compound; space group; case; theory; remark; result
tetragonal Pt₃Al; P4/mbm, no. 127; point defect Rh_Al, 1 in 8; r2SCAN; -; "length of lattice vector a 5.509 Å; cell parameter along the c axis 7.784 Å; average distance from the dopant site to its 10 nearest neighbors 2.764 Å; ΔV/V (per-atom volumes) 0.117 %"
InGeTe₃; P2₁/m, no. 11; -; PET-OMAD-S (machine-learned potential); -; volume per atom 29.6 Å^3/atom
L12 CrNi₃; -; neutral point defect Oᵢ, 32-atom cell, Cr-rich; HSE06; doubtful: it includes the strain energy of another functional's geometry; ΔEf 1.05 eV
Mg₂LaPd; Cmcm, no. 63; (110) face, 11.9 Å film; rev-vdW-DF2; doubtful: it includes the strain energy of another functional's geometry; E_surf 1.12 J/m2
TaRhAl₂; P4/mmm, no. 123; (110) face, 16.5 Å film; HSE06; doubtful: it includes the strain energy of another functional's geometry; E_surf 2.19 J/m2
W3P; I-42m; -; r2SCAN; -; average DOS within approximately ±0.4 eV of the Fermi level 0.574 states/eV per atom
Mo₅Pt₄; I4/mmm, no. 139; neutral point defect v_Pt, 27-atom cell, Mo-rich; HSE06; doubtful: it includes the strain energy of another functional's geometry; ΔEf 3.09 eV
CrAlSe₃; Cmc2₁, no. 36; -; HISS; -; "calculated largest eigenvalue gap in the neighborhood of the Fermi level 1.481 eV; calculated energy gap between occupied and unoccupied states 1.481 eV; largest single-site spin moment (m_max) 3.192 Bohr magnetons"
In₄Ga₂Te₃Se₃; Cm, no. 8; two-dimensional structure, 2 layers; HSE06+D3; -; "mean distance to the closest neighbouring atom 2.631 Å; vertical distance between the top and bottom atoms 14.08 Å; average interlayer spacing 8.688 Å"
MgZn₅S₅Se; R3m, no. 160; neutral point defect v_S (site 4 of 5), 36-atom cell, from the pure elements; SCAN+rVV10; doubtful: it includes the strain energy of another functional's geometry; ΔEf 4.57 eV
BaMgBiH; P4/nmm, no. 129; (100) face, 9.4 Å film; HSE06; -; calculated minimum vertical band gap 1.620 eV
IrGe₂; Fm3̄m, no. 225; point defect Si_Ge, 1 in 16; PET-MAD-S 1.6 (machine-learned potential); -; substitutional energy -0.43 eV
corundum-type Ti2O3; R-3c; In substituting for Ti, 1 in 16; r²SCAN+rVV10; -; average DOS within approximately ±0.4 eV of the Fermi level 0.484 states/eV per atom
Ti₄C₃N; Pm3̄m, no. 221; neutral point defect v_Ti (next to 6 C), 32-atom cell; PBEsol; -; average DOS within approximately ±0.4 eV of the Fermi level 0.275 states/eV per atom
VAu; P2₁/m, no. 11; (100) face, 10.9 Å film; TASK; -; average DOS within approximately ±0.2 eV of the Fermi level 0.685 states/eV per atom
TaNi₆Cu₅; P2/m, no. 10; -; PBEsol; -; volume per atom 11.3 Å^3/atom